Ga2Al2AsSb3 (space group Pm), neutral Sb vacancy (site 3 of 3), 32-atom cell, from the pure elements
functional: r2SCAN
formation energy E_f: 2.93 eV

hafnium(IV) carbide (space group I4/mmm, tetragonal), neutral vacancy on the Hf sublattice, 32-atom supercell at +1% equibiaxial strain parallel to (001), Hf-rich growth conditions
functional: PBEsol
formation energy E_f: 9.47 eV

SiGe15 (space group P3m1, trigonal), neutral vacancy on the Ge sublattice (site 12 of 15), 48-atom simulation cell, Ge-rich chemical potentials
functional: AM05
remark: doubtful: it includes the strain energy of another functional's geometry
formation energy E_f: 2.17 eV

Sn4S5Se3 (space group P1), neutral S interstitial, 24-atom cell, from the pure elements
functional: PBE+D3(BJ)
remark: doubtful
formation energy E_f: 1.30 eV

4H-metallic silver, neutral lattice vacancy (site 2 of 2), 36-atom cell, μ_i = μ_i(pure element)
functional: SCC-DFTB (tight binding)
formation energy E_f: 1.31 eV

GaAlO3 (space group R3), neutral Ga vacancy (6-fold site), 40-atom cell, from the pure elements
functional: PBE+D3
remark: doubtful: it includes the strain energy of another functional's geometry
formation energy E_f: 9.62 eV

InAl3O6 (space group R3, rhombohedral), neutral vacancy on the In sublattice, 40-atom cell, μ_i = μ_i(pure element)
functional: rVV10
remark: doubtful: it includes the strain energy of another functional's geometry
formation energy E_f: 7.15 eV

ScSb3Te6 (space group Cm, monoclinic), neutral vacancy on the Te sublattice (site 4 of 6), 30-atom cell, μ_i = μ_i(pure element)
functional: PET-OMat-S+D3(BJ) (machine-learned potential)
formation energy E_f: 1.36 eV

SnSi4C5 (space group P3m1, trigonal), neutral vacancy on the C sublattice (site 3 of 5), 30-atom cell, μ_i = μ_i(pure element)
functional: PBE+D3
remark: doubtful: it includes the strain energy of another functional's geometry
formation energy E_f: 0.03 eV

SbFeO3 (space group R3m, rhombohedral), neutral vacancy on the Sb sublattice, 30-atom cell, μ_i = μ_i(pure element)
functional: LDA
remark: doubtful: it includes the strain energy of another functional's geometry
formation energy E_f: 4.28 eV

Cd4TeSe3 (space group P-43m), neutral Te-on-Cd antisite, 32-atom cell, from the pure elements
functional: vdW-DF-cx
remark: doubtful: it includes the strain energy of another functional's geometry
formation energy E_f: 2.50 eV

rocksalt lead monotelluride, neutral vacancy on the Te sublattice, 32-atom simulation cell, Te-rich chemical potentials
functional: MACE-MPA-0 (machine-learned potential)
remark: doubtful
formation energy E_f: 1.67 eV

HfTaSi (space group Pnma, orthorhombic), neutral vacancy on the Hf sublattice, 24-atom cell, μ_i = μ_i(pure element)
functional: PBE
remark: doubtful: it includes the strain energy of another functional's geometry
formation energy E_f: 4.81 eV

SiGe (space group P-3m1, trigonal), neutral Si-on-Ge antisite defect, 36-atom simulation cell, Si-rich chemical potentials
functional: r2SCAN
remark: doubtful: it includes the strain energy of another functional's geometry
formation energy E_f: 0.11 eV

Mg3ZnIn2 (space group P-62m, hexagonal), neutral vacancy on the In sublattice, 36-atom cell, μ_i = μ_i(pure element)
functional: r2SCAN
formation energy E_f: 0.60 eV

SnGe13Si2 (space group P3m1, trigonal), neutral vacancy on the Ge sublattice (site 8 of 13), 64-atom cell, μ_i = μ_i(pure element)
functional: PBE
remark: doubtful
formation energy E_f: 0.99 eV

BAlAsSb (space group Pmm2), neutral As vacancy, 32-atom cell, from the pure elements
functional: PBE
remark: doubtful: it includes the strain energy of another functional's geometry
formation energy E_f: 0.39 eV

CaCrF4 (space group I4/mcm, tetragonal), neutral vacancy on the F sublattice, 24-atom cell, μ_i = μ_i(pure element)
functional: PBEsol
formation energy E_f: 5.65 eV

Mg2SnSiN4 (space group Pc, monoclinic), neutral vacancy on the N sublattice (site 1 of 4), 32-atom cell, μ_i = μ_i(pure element)
functional: PBE+D3
remark: doubtful: it includes the strain energy of another functional's geometry
formation energy E_f: 5.04 eV

anti-PbCl2-type dicesium selenide, neutral H interstitial defect, 24-atom simulation cell, Cs-rich chemical potentials
functional: PBEsol
formation energy E_f: 1.42 eV

InGaAs2 (space group P-4m2, tetragonal), neutral As self-interstitial, 24-atom cell, μ_i = μ_i(pure element)
functional: PBEsol
formation energy E_f: 2.53 eV

Sn6GeSi5 (space group P1), neutral Si vacancy (site 1 of 5), 24-atom cell, from the pure elements
functional: PBE
remark: doubtful: it includes the strain energy of another functional's geometry
formation energy E_f: 0.51 eV

Cd2SeTe (space group P3m1, trigonal), neutral Se-on-Cd antisite defect (next to 1 Se and 3 Te), 36-atom cell, μ_i = μ_i(pure element)
functional: PBE
formation energy E_f: 2.06 eV

Ti3V2Si3 (space group P63/mcm, hexagonal), neutral Ti-on-vanadium antisite defect, 32-atom cell, μ_i = μ_i(pure element)
functional: LDA
formation energy E_f: -0.08 eV